DFT results

Q: What does DFT-r2SCAN give for a neutral yttrium vacancy (V_Y) in CaYPd6 (space group P4/mmm, no. 123) (supercell size: 32 atoms, reference: pure elements)?
A: The E_f is 5.3 eV.

Task: estimate the DFT-r2SCAN result for a neutral magnesium vacancy (V_Mg) (4-fold site) in Mg5Zn4Al4 (space group P-1, no. 2) (supercell size: 26 atoms, reference: pure elements).
Answer: E_f 1.0 eV

Task: estimate the DFT-HSE06 result for a neutral oxygen vacancy (V_O) in Y2LuAlO6 (space group R-3, no. 148) (supercell size: 30 atoms, reference: pure elements) (remark: doubtful: it includes the strain energy of another functional's geometry).
Answer: E_f 6.7 eV

Task: estimate the PET-OMat-S (machine-learned potential) result for a neutral selenium vacancy (V_Se) (site 2 of 5) in ordered PbCd3Se2.5Te1.5 (space group P1, no. 1) (supercell size: 32 atoms, reference: pure elements).
Answer: E_f 2.3 eV

Q: What does DFT (LDA) give for a neutral Mo vacancy (next to 6 Mo and 2 W) in WMo8 (space group I4/mmm) (27-atom cell, W-rich) (remark: doubtful: it includes the strain energy of another functional's geometry)?
A: The E_f is 3.5 eV.

Q: What does PET-OMat-S (machine-learned potential) give for a neutral scandium vacancy (V_Sc) (site 1 of 2) in MgSc4Cu5 (space group P4/mmm, no. 123) (supercell size: 40 atoms, reference: pure elements)?
A: The E_f is 2.3 eV.

Q: What does vdW-DF-cx give for a neutral arsenic vacancy (V_As) (site 2 of 4) in In3Al3As4Sb2 (space group Cm, no. 8) (supercell size: 36 atoms, reference: pure elements) (remark: doubtful: it includes the strain energy of another functional's geometry)?
A: The E_f is 2.4 eV.

Q: What does r2SCAN+SOC give for a neutral zinc vacancy (V_Zn) (site 2 of 2) in Pt12AgZn3 (space group P4/mmm, no. 123) (supercell size: 32 atoms, reference: pure elements) (remark: doubtful: it includes the strain energy of another functional's geometry)?
A: The E_f is 2.0 eV.

Task: estimate the DFT-r2SCAN result for a neutral oxygen vacancy (V_O) in FrBe2BO3F2 (space group R32, no. 155) (supercell size: 36 atoms, reference: pure elements).
Answer: E_f 7.3 eV

Task: estimate the PET-MAD-S 1.6 (machine-learned potential) result for a neutral silicon vacancy (V_Si) (site 4 of 5) in SnSi11 (space group C222, no. 21) (24-atom simulation cell, Sn-rich chemical potentials).
Answer: E_f 3.6 eV

Q: What does DFT-HSE06 give for a neutral scandium-on-gallium antisite defect (Sc_Ga) (site 2 of 3) in Sc6InGa5 (space group Immm, no. 71) (supercell size: 24 atoms, reference: pure elements) (remark: doubtful: it includes the strain energy of another functional's geometry)?
A: The E_f is 0.6 eV.

Task: estimate the DFT (LDA) result for a neutral hydrogen interstitial defect (H_i) in ordered GeS0.375Te0.625 (space group Pm, no. 6) (supercell size: 32 atoms, reference: pure elements) (remark: doubtful: it includes the strain energy of another functional's geometry).
Answer: E_f 0.8 eV